{"formula": "Cu(111) with adsorbed SiCl2CH3", "xc": "rev-vdW-DF2", "shortest bond from adsorbate Si to surface Cu [Å]": 2.29, "C-H bond length within the adsorbate [Å]": 1.10, "C-Si bond length within the adsorbate [Å]": 1.88, "Si-Cl bond length within the adsorbate [Å]": 2.15}
{"formula": "gas-phase dissociation n-C6H14 → nBu + C2H5", "case": "parent molecule: hexane", "xc": "r²SCAN-D4//ωB97X-D3(BJ)", "remark": "not checked against measurements", "bond dissociation energy at 0 K [eV]": 3.31}
{"formula": "the second transition state in the aqueous cleavage of the Ge-O bond of Ge(OH)3-OH by HF with H3O⁺", "case": "3 further explicit waters, etchant at 1 mol/L, its parts already together, associative path; at this point: H transfer", "xc": "B3LYP-D4/C-PCM", "Ge-O distance (bond to the leaving group) [Å]": 1.826, "magnitude of the imaginary frequency [cm-1]": 519}
{"formula": "(0001) surface of wurtzite CoO bearing 5.7 bridging OH groups per square nanometre, representing cobalt native oxide", "case": "H2 adsorbed, 1.40 nm² supercell", "xc": "transition-state theory on optB88-vdW//r²SCAN+rVV10", "remark": "not checked against measurements; this method nearly closes the oxide's gap", "log10 of the rate constant of molecular desorption in s⁻¹ (350 °C)": 13.1, "log10 of the rate constant of molecular desorption in s⁻¹ (450 °C)": 13.1}
{"formula": "amorphous HfO2 surface with an OH density of 6.7 nm⁻²", "case": "reaction O-H* + MoCl5 → O-MoCl4* + HCl at a full inhibitor layer of ethanol (bound by EtOH + OH* → C2H5O* + H2O; 5.9 per nm²), 1.19 nm² supercell, gas pressure 10 Pa", "xc": "transition-state theory on HSE06-D3(BJ)//r²SCAN+rVV10", "remark": "not checked against measurements; from a constrained structure, not a true saddle; its electronic state is in doubt; one patch of a glass that a learned potential made; with estimated vibrations", "Arrhenius activation energy of the reaction from the adsorbed state (400 °C) [eV]": 0.79, "log10 of the rate constant of the reaction from the adsorbed state in s⁻¹ (400 °C)": 4.8}
{"formula": "diamond-cubic Ge", "sg": "Fd-3m", "case": "C on Ge's site next to a vacancy of Ge, net spin 2 μB at charge -2 and 1 μB at charge -3", "xc": "DD-r²SCAN", "remark": "the spin is unsure; less sure for a partly filled level; depends on the cell's size", "mass-weighted displacement ΔQ between the charge states (-2/-3) [amu^½ Å]": 1.64, "largest displacement of an atom between the charge states (-2/-3) [Å]": 0.07}
{"formula": "CaF2-type CoSi2", "case": "point defect Al_Co", "xc": "PBEsol", "remark": "not checked against measurements", "isotropic principal value of the elastic dipole (positive if it expands the crystal) [eV]": 12.9}
{"formula": "clean C54-TiSi2(001)", "case": "reaction aniline → C6H6N* + H* (by C-H scission), 1.57 nm² supercell", "xc": "RPBE//r²SCAN+rVV10", "remark": "not checked against measurements; the slab has a lower form", "reaction energy (from the separated reactants to the adsorbed products) [eV]": 0.10}
{"formula": "wurtzite AlN(0001) sandwiched between short-circuited Zr(0001) electrodes", "case": "8 cation planes thick, hcp Zr strained to fit the film, single domain", "xc": "r²SCAN+rVV10", "remark": "not checked against measurements; an electrode reconstructed; an interface reacted", "out-of-plane zero-field polarization of the structure in the film's middle (counted from the layered hexagonal structure) [μC/cm²]": 136.4, "electric displacement field in the film's middle [μC/cm²]": 137.7, "out-of-plane strain in the film's middle (relative to the bulk at the same in-plane lattice) [%]": 0.1}
{"formula": "O interstitial in an amorphous HfO2 stack between TiN(001) electrodes with 5.2 nm⁻² excess O", "case": "interface 2, 9.4 Å from the electrode's outer plane, in the amorphous HfO2 film, 8.6×10¹³ /cm²", "xc": "r2SCAN", "remark": "one site in one model", "charge state at the electrode's Fermi level [e]": -2, "number of Bader electrons that the electrode gains from the defect": -0.62, "Bader charge of the O atom [e]": -1.33, "length of the O atom's shortest bond, to Hf [Å]": 2.12}
{"formula": "NH2/NH-terminated amorphous Si3N4 (4.3 NH2/nm², 4.3 NH/nm²)", "case": "tetrakis(dimethylamido)zirconium adsorbed, 1.16 nm² supercell", "xc": "ωB97M-V//r²SCAN+rVV10", "remark": "not checked against measurements; one patch of a glass that a learned potential made; the slab has a lower form", "molecular adsorption energy (negative if bound) [eV]": -1.31}
{"formula": "pair of neutral Te and Ir atoms in vacuum", "case": "lowest electronic state found, relative to the separated-atom limit", "xc": "scalar-relativistic Hartree-Fock", "remark": "not checked against measurements", "interaction energy (0.4 Å apart) [eV]": 8615.4, "interaction energy (0.45 Å apart) [eV]": 5993.2, "interaction energy (0.5 Å apart) [eV]": 4315.9, "interaction energy (0.6 Å apart) [eV]": 2404.5, "interaction energy (0.7 Å apart) [eV]": 1390.4, "interaction energy (0.8 Å apart) [eV]": 827.0}
{"formula": "the reaction CH3CCHC(CH2)O* → CH3CCHCCH2* + O* on Al-terminated θ-CuAl2(001)", "xc": "RPBE//rev-vdW-DF2", "remark": "not checked against measurements", "reaction energy (each species adsorbed separately) [eV]": -1.34}
{"formula": "thermal ALD of Mo on Mo(110) from MoH2Cp2, then H2O2", "case": "doses: 10 Pa for 2 s then 100 Pa for 10 s, with 5 s purges", "xc": "a mean-field microkinetic model on optB88-vdW//rev-vdW-DF2 (worse than guessing on published processes)", "remark": "this model missed its lab check; the model has no sink for the precursor's carbon, so any that stays limits growth; saturation is unsure, as dense layers rebuild the surface", "lowest temperature of the ALD window (scanned from 50 to 400 °C) [°C]": 400}
{"formula": "amorphous InGaZnO4 of low density (5.24 g/cm³)", "case": "In atom (with a share of the trapped electrons; neighbours O at 2.08, 2.20, 2.25 and 2.32 Å; nearest metal In at 2.74 Å; 4.47 Å from the defect) at interstitial H (charge -1; as a hydroxyl; nearest metals Zn at 2.5 Å, In at 2.7 Å, In at 2.7 Å, Zn at 3.1 Å and In at 3.3 Å)", "xc": "r2SCAN", "remark": "a learned potential made the glass; it may ionize in a larger cell; metals trap two of the electrons, and in HSE06 such forms are almost never as stable as charge +1; includes a lasting rearrangement of the glass", "gain of s electrons in the atom's sphere (relative to the same atom without the defect)": 0.14}
{"formula": "gaseous AlH(OH)2", "case": "name: hydridodihydroxoaluminium", "xc": "ωB97X-D3(BJ)", "Hirshfeld charge on the Al atom [e]": 0.63, "Hirshfeld charge on the lone H on the central Al [e]": -0.15, "Hirshfeld charge on each hydroxo ligand [e]": -0.25}
{"formula": "rock-salt GaN doped with 20.8 at.% Sc (cation basis)", "case": "σ = 0, single SQS configuration, Ga38Sc10N48", "xc": "r²SCAN+rVV10", "volume per cation site [Å³]": 19.55}
{"formula": "the reaction WF2* + H* → WF* + HF* on Si-terminated tetragonal WSi2(112)", "xc": "harmonic transition-state theory on r²SCAN+rVV10//rev-vdW-DF2", "remark": "the same calculation in rev-vdW-DF2 missed its lab check on barriers; the saddle is only one stage's, and another may be higher; DFT didn't follow the whole path", "log10 of the forward rate constant in s⁻¹ (200 °C, per site at unit coverages)": -0.8, "log10 of the forward rate constant in s⁻¹ (300 °C, per site at unit coverages)": 1.6, "log10 of the forward rate constant in s⁻¹ (400 °C, per site at unit coverages)": 3.3, "log10 of the backward rate constant in s⁻¹ (300 °C, per site at unit coverages)": 8.2}
{"formula": "clean (100)-oriented TiN surface", "case": "reaction [C4H9S]* + SiH2I2 → I* + [C4H9S]SiH2I* at a full inhibitor layer of butanethiol (bound by BuSH → C4H9S* + ½ H2; 5.6 per nm²), less one molecule per cell,, 1.78 nm² supercell, gas pressure 10 Pa", "xc": "transition-state theory on rev-vdW-DF2//r²SCAN+rVV10", "remark": "not checked against measurements; other bonds change too; the reference layer relaxed to a lower form; with estimated vibrations", "log10 of the rate constant of the reaction from the adsorbed state in s⁻¹ (400 °C)": 3.0}
{"formula": "alpha-Al2O3", "sg": "R-3c", "case": "point defect Cu_Al, charge 0, spin 1, about C3 symmetry, nucleus: Cu with 6 O at 1.93 to 2.00 Å, part of the defect and with the most spin", "xc": "HSE06", "remark": "transition-metal guests' couplings missed their lab check; much of the isotropic part may be the PAW potential's error; the orbital term is left out, and may be large", "principal ⁶³Cu hyperfine value (smallest in size) [MHz]": -287, "principal ⁶³Cu hyperfine value (middle in size) [MHz]": -287, "principal ⁶³Cu hyperfine value (largest in size) [MHz]": -302, "core-polarization part of the isotropic ⁶³Cu hyperfine coupling [MHz]": -164}
{"formula": "α-cristobalite SiO2(101) surface with 4.9 NH2/nm²", "case": "band of the antisymmetric N-H stretch of weakly hydrogen-bonded NH2 bonded to Si (7 modes per cell) at the reacting site before the step N-H* + HfCl4 → N-HfCl3* + HCl, cell area 1.6 nm²", "xc": "r²SCAN+rVV10", "remark": "such values missed their lab check in r2SCAN+rVV10; one of several forms of this termination; rough for a hydrogen-bonded group", "anharmonic wavenumber (Morse estimate) [cm-1]": 3434}
{"formula": "single K atom on freestanding monolayer 1H-MoSe2 with a V_Mo defect", "xc": "rev-vdW-DF2 on r²SCAN+rVV10 geometries", "remark": "not checked against measurements; assumes that the spin changes freely", "barrier to pass through the sheet from where it lands [eV]": 2.35}
{"formula": "Ti interstitial in a-TiN", "case": "seeded in the largest open-volume sites and relaxed, site-averaged", "xc": "RPBE on r²SCAN geometries", "remark": "the same calculation in r2SCAN missed its lab check; a learned potential made the glass; single hops understate the barrier to diffusion", "barrier of the easiest single hop [eV]": 1.74, "solution energy at the easiest hop's saddle (against bulk Ti) [eV]": 0.98}
{"formula": "c-Si", "case": "point defect Co_i, charge +1, spin 1, about Td symmetry, nucleus: Si with 4 Si at 2.35 to 2.36 Å, 4.52 Å from the atom with the most spin, mean of 12 alike", "xc": "DD-PBE0 on HSE06 geometries", "net spin on the atom (in its Voronoi cell) [electrons]": 0.009}
{"formula": "Ga2O3 in the amorphous phase", "case": "Ga atom (neighbours O at 1.87, 1.88, 1.93, 1.98 and 2.02 Å; nearest metal Ga at 2.82 Å; 2.64 Å from the defect) at interstitial H (charge +1; as a hydroxyl; nearest metals Ga at 2.5 Å, Ga at 2.6 Å, Ga at 2.9 Å, Ga at 3.0 Å and Ga at 3.3 Å)", "xc": "r2SCAN", "remark": "not checked against measurements; a learned potential made the glass; without the cell's charged background, about 0.2 eV higher per unit of positive charge; with the core hole its sign may differ", "initial-state Ga 1s binding-energy shift (relative to its element's mean in the defect-free film) [eV]": 0.33, "initial-state Ga 1s binding-energy shift (relative to the same atom without the defect) [eV]": 0.48}
{"formula": "trimethyl(pyrrolidino)silane adsorbed on Si0.5Ge0.5(100)-(2×1), with one H on each dimer atom", "case": "molecularly adsorbed at 0.82 per nm²", "xc": "RPBE-D3//r²SCAN+rVV10", "remark": "not checked against measurements; one random arrangement of the alloy", "adsorption energy (negative if bound) [eV]": -0.53}
{"formula": "hydroxylated wurtzite ZnO(0001) (5.6 bridging OH/nm²)", "case": "C atom (in CH4InO; bonded to 3 H and In) of the adsorbed product of the step O-InMe2* + H2O → O-InMe(OH)* + CH4 (earlier: InMe3 binds at O-H and loses Me as CH4), at a coverage of 0.92/nm²", "xc": "r²SCAN+rVV10", "remark": "the slab has an unscreened polarization field; the product may have lower forms", "bond length C-H [Å]": 1.09, "bond length C-In [Å]": 2.15, "height above the adsorbate-free surface's top heavy atom [Å]": 3.6}
{"formula": "a shorted capacitor of polar (Pca21) Hf0.5Zr0.5O2 (001) between Mo(110) electrodes", "case": "8 cation planes thick, ordered alloy, bcc Mo strained to fit the film, abrupt single-domain model, polarization counted from cubic fluorite, with 1/2 O removed and 1/2 N added for each outermost cation at its top interface, polarized away from the top interface", "xc": "RPBE on r²SCAN+rVV10 geometries", "remark": "not checked against measurements", "shift of the top interface's electron barrier from the stoichiometric interface's [eV]": -0.11}
{"formula": "amorphous mixed oxide of indium, gallium and zinc in the atomic proportions 5:1:6", "case": "Zn atom (bonded to 4 O; 3.44 Å from the defect) at an O vacancy holding one H (charge -1; as H on metal; the missing O was bonded to 2 In and 2 Zn; nearest metals In at 1.6 Å, In at 1.9 Å, In at 2.5 Å, Zn at 2.5 Å and Zn at 2.8 Å)", "xc": "HSE06 on r²SCAN geometries", "remark": "such values missed their lab check; a learned potential made the glass; it may ionize in a larger cell; metals trap two of the electrons, and in HSE06 such forms are almost never as stable as charge +1; includes a lasting rearrangement of the glass; the sign means little, as η is near 1", "quadrupole coupling C_Q of ⁶⁷Zn [MHz]": 14.9}
{"formula": "5-layer stack of WS2 in AbA BaB CbC BaB AbA stacking", "case": "atomic planes listed from the bottom, A/B/C for anions and a/b/c for cations", "xc": "r²SCAN+rVV10", "lattice constant (fixed at the lone layer's) [Å]": 3.173}
{"formula": "rutile MgF2", "sg": "P42/mnm", "case": "C on F's site", "xc": "r2SCAN", "remark": "the spin is unsure; a lower state may be missing", "unpaired electrons (charge +5)": 0.0}
{"formula": "an O vacancy with added F near the interface of amorphous HfO2 on amorphous Al2O3", "case": "0.1 Å into the amorphous Al2O3 from interface 1", "xc": "HSE06", "remark": "one site in one model; shallow levels aren't counted", "stable charge across the gap of amorphous HfO2 [e]": 1}